DFT results

magnesia (Fm-3m, No. 225), substitutional arsenic on the magnesium site (AsMg), charge +3, defect conc. 1E20 cm-3, w/o free-carrier scattering; PBEsol (partly with r²SCAN force constants) + T-matrix and Boltzmann transport (remark: the same calculation in r2SCAN missed its lab check on dopants that give free carriers; the defect's scattering is probably a little low); k<sub>L</sub> (T = 300 K, boundary scattering length 20 nm): 15.7 W/m-K; k<sub>L</sub> (T = 300 K, boundary scattering length 100 nm): 23.8 W/m-K; k<sub>L</sub> (T = 300 K, boundary scattering length 1000 nm): 31.5 W/m-K
dissociation of Mo(NH)(PF<sub>3</sub>)<sub>3</sub>* into Mo(PF<sub>3</sub>)<sub>3</sub>* and NH* on Mo/N-terminated β-Mo<sub>2</sub>N(001); optB88-vdW//rev-vdW-DF2 (remark: the same calculation in rev-vdW-DF2 missed its lab check); forward activation barrier from the adsorbed reactant: 0.56 eV
peroxide defect formed by hole self-trapping (charge state +2) in low-density a-InGaZnO<sub>4</sub> (5.24 g/cm³), located within a few Å of an O atom contributing to the VBM, whose bonds were originally 1.88 Å to Ga, 1.90 Å to Zn and 2.06 Å to In; DD-PBE0 (remark: a learned potential made the glass; not checked against measurements, and a related check on crystals missed; one site in one model); transition level ε(2+/0) measured down from the CBM: 2.11 eV; transition level ε(2+/0) measured from the VBM: 1.49 eV
paired Sc_Al and O_N substituents at the 180° DW on (21-30) in wz-AlN, IDB* structure, kink-kink separation 2.5 cells, kink-mediated wall motion using the existing kinks, charge q = +1, defect at (0.333, 0.667, 0) + (0.333, 0.667, 0.5) in nonpolar-parent fractional coordinates, areal density 1/(82 Å²) on the wall; PBEsol on r²SCAN+rVV10 geometries (remark: not checked against measurements; uncorrected for its images' field, which can attract the wall); energy barrier for the DW to step through the point defect, easy direction of motion: 0.548 eV; energy barrier for the domain wall to step through the defect in the harder direction: 0.684 eV; ΔE<sub>barrier</sub> for the DW to pass the defect, overall, easier direction: 1.126 eV; highest overall energy barrier for domain-wall motion past the defect in the harder direction: 1.418 eV
Σ77 (8-23)[11-2] symmetric tilt grain boundary in CsCl-type IrAl; r²SCAN (remark: not checked against measurements); work of separation: 3.46 J m-2
gas-phase reaction between Si(OCH<sub>3</sub>)<sub>4</sub> and atomic H yielding Si(OCH<sub>2</sub>)(OCH<sub>3</sub>)<sub>3</sub> and H<sub>2</sub> by abstraction; r²SCAN-D4//ωB97X-D3(BJ) (remark: the same calculation in ωB97M-V missed its lab check on activation energies); doublet TS enthalpy relative to isolated reactants (T = 298 K): -2.9 kJ mol⁻¹
uncovered (0001) face of ruthenium, surface Ru atom (bonded to 9 Ru, and to O of the adsorbate; 0.1 Å above the adsorbate-free surface's top heavy atom; one of 3 alike) beside the adsorbed product of the step OMe* → O* + CH3* (earlier: OMe is adsorbed alone), coverage 0.99 × 10¹⁴ cm⁻²; r²SCAN+rVV10 (remark: the product may have lower forms); d<sub>min</sub>(Ru–Ru): 2.58 Å; d<sub>max</sub>(Ru–Ru): 2.86 Å; interatomic distance of the Ru-O bond (substrate to adsorbate): 1.99 Å
La<sub>3</sub>Pt<sub>3</sub>Bi<sub>4</sub> (I-43d, No. 220), after r2SCAN structural relaxation; r²SCAN + Boltzmann transport with a constant mean free path (remark: this method missed its lab check; without dispersion, so weakly bound layers or chains may lie too far apart); normal Hall coefficient at 295 K (low field, negative for n-type conduction): -6.31 ×10⁻¹⁰ m³/C
O on S's site in free-standing monolayer 1T-ZrS2; r²SCAN+rVV10 (remark: such values missed their lab check); transition level ε(2+/0) measured from the VBM: -0.52 eV; transition level ε(2+/0) measured down from the CBM: 2.06 eV; CTL (+2/0) w.r.t. vacuum: -7.32 eV
amorphous form of Ga<sub>2</sub>O<sub>3</sub>, Ga atom (bonded to 4 O; 3.71 Å from the defect) at an O vacancy (charge +2; the missing O was bonded to 3 Ga; nearest metals Ga at 2.0 Å, Ga at 2.1 Å, Ga at 2.7 Å, Ga at 3.0 Å and Ga at 3.0 Å); r²SCAN (remark: such values missed their lab check; a learned potential made the glass); ⁷¹Ga quadrupolar coupling constant C_Q: 16.9 MHz; electric field gradient asymmetry parameter: 0.64
6-cation-layer unsupported (112) slab of anatase TiO<sub>2</sub> (space group I41/amd), O adatoms bound as peroxide, 1 per 29 Å² on each surface; one-shot HSE06 on r²SCAN+rVV10 orbitals and geometries (remark: not checked against measurements; one-shot gaps come out too wide in this compound; the k-mesh can miss a band edge); electron affinity from the bulk CBM, averaged over both surfaces: 4.89 eV
amorphous SiO<sub>2</sub> with 4.1 OH per 100 Å² of surface, reaction O-H* + Zr(NMe2)4 → O-Zr(NMe2)3* + HNMe2 (Zr(NMe2)4 = tetrakis(dimethylamido)zirconium) at a full inhibitor layer of acetic acid (bound by AcOH + OH* → C2H3O2* + H2O; 3.4 per nm²), less one molecule per cell,, at a gas pressure of 10 Pa, in a 1.45 nm² simulation cell; transition-state theory on rev-vdW-DF2//r²SCAN+rVV10 (remark: not checked against measurements; from a constrained structure, not a true saddle; one patch of a glass that a learned potential made; the slab has a lower form; with estimated vibrations); log10 of the net turnover frequency in s⁻¹ at 150 °C, neglecting competing reactions: 3.2; log10 of the net turnover frequency in s⁻¹ at 250 °C, neglecting competing reactions: 1.6; log10 of the net turnover frequency in s⁻¹ at 350 °C, neglecting competing reactions: 0.5
V_O near the interface of m-HfO<sub>2</sub> (001) over amorphous SiO<sub>2</sub>, 3.4 Å into monoclinic HfO<sub>2</sub> from interface 1, site bonded to 3 Hf; HSE (remark: one site in one model; this method missed its lab check); isotropic HFCC (177Hf) of the atom with the largest spin population, charge state +1: 128.4 MHz
vacuum-separated HfO<sub>2</sub> (-111) slab containing 6 cation layers and constructed from the monoclinic structure (space group P21/c), bare, doped with 1 Al for Hf and 1 interstitial H per 44 Å² cell, dopants in the second cation layer; r²SCAN+rVV10 (remark: this method missed its lab check); energy of segregation from the centre of the film (negative if exothermic): -0.264 eV per Al
AlN(10-10), with one NH2 on each top Al and one H on each top N, gain peak (mostly the C-H stretch of CH3 bonded to N) in the infrared difference spectrum (after less before, reacting groups only, field normal to the surface, 20 cm-1 line width) of the step N-H* + Hf(NEtMe)4 → N-Hf(NEtMe)3* + HNEtMe, 0.9 nm² cell; r²SCAN+rVV10 (remark: not checked against measurements; noisy force constants; the product may have lower forms); increase in infrared intensity per cell (equivalent single line of the same height): 50 km/mol
reaction H2* + F* → HF* + H* on Si-terminated MnP-type RhSi(011) (axes b < a < c); RPBE//rev-vdW-DF2 (remark: a lower path, on which other bonds change too, may exist); activation energy E<sub>a</sub> (reference: reactants adsorbed separately): 1.65 eV
Si(111) surface with each topmost Si atom bonded to one H atom, etch step (*Si)GeH2F + H(g) → *Si• + GeH3F(g) (H• breaking the last Ge-Si back bond, from the Ge side), 1.15 nm² surface cell; HSE06-D3(BJ)//r²SCAN+rVV10 (remark: not checked against measurements); ΔE<sub>ads</sub> prior to reaction (< 0 when bound): -0.01 eV; relative energy of the separated products (separated reactants = 0): -0.66 eV; energy of the adsorbed products relative to the separated reactants: -0.98 eV; E<sub>des</sub> of the gaseous product: 0.32 eV
antipolar orthorhombic (Pbca) ZrO2 with La on 12.5% of the cation sites and compensating vacancies on 3.12% of the O sites, with the dopants filling adjacent cation planes in turn, normal to the polar phase's b axis, fully relaxed Zr<sub>28</sub>La<sub>4</sub>O<sub>62</sub> supercell; GGA-PBEsol (remark: not checked against measurements); ΔE vs. Pca2_1: -5.8 meV per formula unit
Ca-V co-doped wurtzite AlN with 33.3% Ca and 16.7% V on the cation sites, no applied stress, one SQS realization with cell contents Al<sub>24</sub>Ca<sub>16</sub>V<sub>8</sub>N<sub>48</sub>, uniformly poled (one domain); r²SCAN+rVV10; clamped-ion piezoelectric constant e33: -0.57 C/m2; e33, ionic part: 1.34 C/m2; clamped-ion elastic constant C33: 329 GPa
dissociative ionization of gas-phase Y(SiH<sub>3</sub>)Cl<sub>2</sub> by electron impact to give Y(SiH<sub>3</sub>)Cl⁺ + Cl + 2e⁻; ωB97M-V//ωB97X-D3(BJ) (remark: not checked against measurements); 0 K thermochemical threshold energy: 11.74 eV
aqueous cleavage of the Si-O bond of Si(OH)3-OC2H5 (a cluster model of deposited SiO2) by F⁻, 1 M etchant, 3 more waters treated explicitly, associative channel; PBE0-D3(BJ)/SMD//B3LYP-D4 (remark: this method missed its lab check); Gibbs free energy barrier at 25 °C (largest rise from the reactants or any preceding minimum): 72.5 kJ mol⁻¹; log10 of the per-bond transition state theory rate in s⁻¹ at 25 °C in 1 M etchant: 0.1
anatase polymorph of TiO<sub>2</sub> with substitution of 2 Ti by La and 2 O by Cl in every 8 formula units, space group P-1, lowest-energy configuration sampled, fully relaxed at zero pressure, a ≤ b in the parent anatase frame; r²SCAN+rVV10 (remark: this method missed its lab check; the anatase cell is probably only metastable; the anatase cell is partly reconstructed); soft-mode frequency ω<sub>s</sub> in the a direction: 490 cm⁻¹; ω<sub>soft</sub> (E ∥ b): 91 cm⁻¹; ω<sub>soft</sub> (E ∥ c): 134 cm⁻¹; proportion of the ionic dielectric response along a arising from the soft phonon: 0.15; fraction of the b-axis ionic permittivity due to the soft mode: 0.11; soft-mode fraction of the ionic dielectric constant along c: 0.15
the gas-phase dissociation NiCl2(C2H4)⁺ (rearranged) → NiCl(C2H4) + Cl⁺; ωB97M-V//ωB97X-D3(BJ) (remark: not checked against measurements); ΔE<sub>diss</sub>(0 K): 6.27 eV
clean W(110) single-crystal surface, ordered monolayer of the thiol C12H26S (R-SH → RS* + ½ H2, R = dodecyl), packing density 4.72 molecules/nm², 1 per supercell; rev-vdW-DF2 (remark: this kind of calculation missed its lab check; such tilts were far too large); chain tilt with respect to the substrate normal: 34 degrees